Calculated properties

crystal	space group	system	method	remark	result	measured
monoclinic TiSn2TaSe8 (titanium tin tantalum selenide)	C2/m	neutral Sn interstitial (Sn_{i}), 24 atoms per supercell, pure elements as reference	SCAN+rVV10	doubtful: it includes the strain energy of another functional's geometry	E_f 1.0 eV	-
HP-bismuth oxide	-	-	DSH	-	calculated widest DOS gap near the Fermi level EF 3.084 eV; calculated HOMO-LUMO gap 3.084 eV	Bi2O3 (α, monoclinic, P21/c): band gap = 2.85 eV
tetragonal K2MnI5 (potassium manganese iodide)	I4mm	(100)-oriented surface, 8.3 Å slab	HSE	-	electron affinity (EA) 5.6 eV	-
tetragonal HfTa4Si3 (hafnium tantalum silicide)	I4/mcm	(100)-oriented surface, 10.0 Å slab	HSE	doubtful: it includes the strain energy of another functional's geometry	surface energy γ 2.7 J/m2	-
trigonal TlSbTeO6	P312	-	GGA-PBEsol	-	V/N 17 Å^3/atom	-
orthorhombic MgVO3 (magnesium vanadium oxide)	Cmcm	Au-for-Mg substitution (Au_{Mg}), sublattice concentration 1/6	HSE	-	calculated widest DOS gap near the Fermi level EF 2.578 eV; calculated HOMO-LUMO gap 2.578 eV; net μ_spin per cell 5 Bohr magnetons; maximum site-projected spin moment 0.791 Bohr magnetons	-
trigonal MgCd2STe2(11-20)	P3m1	11.0 Å slab	GGA-PBEsol	-	IP 5.6 eV	-
hexagonal CoPdNi2 intermetallic	P-6m2	(11-20)-oriented surface, 5.1 Å slab	GGA-PBEsol	-	average nearest-neighbour interatomic distance 2.389 Å; distance between the top and bottom atomic planes of the slab 4.217 Å; closest atom–atom distance 2.300 Å	-
LiAuH2	R-3m	-	optB86b-vdW	-	calculated band gap 0.5 eV	-
tetragonal Hg7STe6	I-4m2	neutral vacant Hg site (Va_{Hg}) (site 1 of 4), periodic cell with 28 atoms	r²SCAN	-	mean outward relaxation of the nearest neighbours around the defect -0.298 Å; maximum atomic displacement in the host lattice 0.314 Å	-
Hf3VN4	R-3m	W substituting for Hf (site 1 of 3), 5.56% W	PBEsol+DMFT	-	largest long-lived d-shell local moment in the paramagnetic state 0.684 Bohr magnetons; maximum short-time (τ = 0) d-shell moment 1.857 Bohr magnetons	-
orthorhombic ordered In0.6Ga0.4N	Imm2	neutral vacant In site (Va_{In}) (site 1 of 2), 30 atoms per supercell, pure elements as reference	SevenNet-l3i5 (machine-learned potential)	-	E_f 6.0 eV	-
orthorhombic Nb2MoGe6 (niobium molybdenum germanide)	C222	(001)-oriented surface, 13.4 Å slab	HSE	doubtful: it includes the strain energy of another functional's geometry	surface energy γ 1.8 J/m2	-
Ti4N	Pm-3m	-	MS-PBEl	-	mean density of states in a window of roughly ±0.4 eV centred on EF 0.986 states/eV per atom	-
tetragonal Cu2ZrF8 (copper zirconium fluoride)	I422	-	HSE	doubtful: two programs disagree under PBEsol	calculated band gap 5.1 eV	-
Sc4HfAl2	R-3m	(10-11) surface, 8.2 Å film	HSE	doubtful: it includes the strain energy of another functional's geometry	surface energy γ 1.5 J/m2	-
rhombohedral Cd4SnS4Se(11-20)	R3m	3.9 Å slab	GGA-PBEsol	-	electron affinity (EA) 3.7 eV	-
monoclinic YAgSnTe3 (yttrium silver tin telluride)	P21/m	(001)-oriented surface, 9.4 Å slab	vdW-DF2	-	IP 5.5 eV	-
tetragonal MgRh4ZnGa2 intermetallic	P4/mmm	-	r²SCAN	-	length of lattice vector a 4.252 Å; cell parameter along the c axis 6.015 Å	-
tetragonal GeO2 (germanium dioxide)	I4/m	vanadium-for-Ge substitution, 25% V doping	r²SCAN+D3(BJ)	-	net μ_spin per cell 1 Bohr magnetons; maximum site-projected spin moment 0.887 Bohr magnetons	-
tetragonal WPd12In3 intermetallic	P4/mmm	neutral vacant Pd site (Va_{Pd}) (site 5 of 5), 32 atoms per supercell, pure elements as reference	r²SCAN	-	E_f 1.2 eV	-
monoclinic Cs2BaCd2Te4 (cesium barium cadmium telluride)	C2/m	(010)-oriented surface, 7.1 Å slab	r²SCAN	-	surface energy γ 0.4 J/m2	-
Zr3PdAu2Zn3	P-62m	(10-10) surface, 6.4 Å film	HISS	-	calculated band gap 0.0 eV	-
trigonal Hf5VC2N4	P3m1	neutral vacant N site (Va_{N}) (site 4 of 4), 48 atoms per supercell, pure elements as reference	r²SCAN+rVV10	-	E_f 2.3 eV	-